Sn3SeS5 [R3] / PBE+D3(BJ) / mass per unit volume: 4.764 g/cc / mean nearest-neighbour (NN) spacing: 2.595 Å / lattice parameter a: 6.401 Å / lattice constant c: 17.55 Å / average distance between S and its 3 nearest neighbours: 2.589 Å / average distance between Se and its 3 nearest neighbours: 2.701 Å
SbVO₄ [P4/nbm, no. 125] / PBEsol / mass per unit volume: 5.638 g/cc / mean nearest-neighbour (NN) spacing: 1.850 Å / lattice parameter a: 5.400 Å / lattice constant c: 4.782 Å / average distance between Sb and its 8 nearest neighbours: 2.356 Å [measured: SbVO4 (P42/mnm): density 5980 kg/m³]
HfTi₂C₃ [Immm, no. 71] / PBEsol / mass per unit volume: 8.005 g/cc / mean nearest-neighbour (NN) spacing: 2.174 Å / lattice parameter a: 3.118 Å / unit cell dimension b: 4.421 Å / lattice constant c: 9.338 Å / average distance between Ti and its 6 nearest neighbours: 2.191 Å
SnSeS [Imma] / PBEsol / mass per unit volume: 5.132 g/cc / mean nearest-neighbour (NN) spacing: 2.623 Å / lattice parameter a: 7.396 Å / unit cell dimension b: 7.633 Å / lattice constant c: 10.53 Å / average distance between S and its 3 nearest neighbours: 2.586 Å
In₄AsN₃ [P4̄3m, no. 215] / PBEsol / mass per unit volume: 6.568 g/cc / mean nearest-neighbour (NN) spacing: 2.251 Å / lattice parameter a: 5.262 Å / average distance between N and its 4 nearest neighbours: 2.217 Å
CsAg₂Cl₂Br [P2₁/m, no. 11] / PBEsol / mass per unit volume: 4.642 g/cc / mean nearest-neighbour (NN) spacing: 2.723 Å / lattice parameter a: 7.901 Å / unit cell dimension b: 5.753 Å / lattice constant c: 8.278 Å / conventional-cell β: 108.2 °
ordered Si₀.₅Ge₀.₅O₂ [P1, no. 1] / PBEsol / mass per unit volume: 2.529 g/cc / lattice parameter a: 4.992 Å / unit cell dimension b: 7.177 Å / average distance between Si and its 4 nearest neighbours: 1.631 Å
Pb₃SnGe₂P₆ [P31m, no. 157] / r²SCAN+D3(BJ) / mass per unit volume: 5.257 g/cc / mean nearest-neighbour (NN) spacing: 2.437 Å / lattice parameter a: 6.688 Å / lattice constant c: 8.736 Å / average distance between Sn and its 4 nearest neighbours: 2.557 Å / average distance between Ge and its 4 nearest neighbours: 2.367 Å
ScHfCo2In [Cmmm] / LDA / mass per unit volume: 9.701 g/cc / mean nearest-neighbour (NN) spacing: 2.560 Å / lattice parameter a: 9.663 Å / unit cell dimension b: 9.981 Å / lattice constant c: 3.238 Å / average distance between Hf and its 6 nearest neighbours: 2.598 Å
Co₂Cr₃FeO₈ [R3̄m, no. 166] / PBE (remark: not the ground state) / mass per unit volume: 5.257 g/cc / mean nearest-neighbour (NN) spacing: 1.972 Å / lattice parameter a: 5.929 Å / lattice constant c: 14.24 Å / average distance between Fe and its 6 nearest neighbours: 1.967 Å / average distance between Cr and its 6 nearest neighbours: 2.003 Å
LaY₃O₄I₄ [I4mm, no. 107] / PBE+D3(BJ) / mass per unit volume: 5.652 g/cc / mean nearest-neighbour (NN) spacing: 2.624 Å / lattice parameter a: 5.615 Å / lattice constant c: 18.22 Å / average distance between La and its 4 nearest neighbours: 2.375 Å / average distance between Y and its 4 nearest neighbours: 2.247 Å
AlInB4N6 [Cm] / PBE / mass per unit volume: 3.701 g/cc / mean nearest-neighbour (NN) spacing: 1.545 Å / lattice parameter a: 6.612 Å / unit cell dimension b: 8.124 Å / lattice constant c: 4.722 Å / conventional-cell β: 107.9 °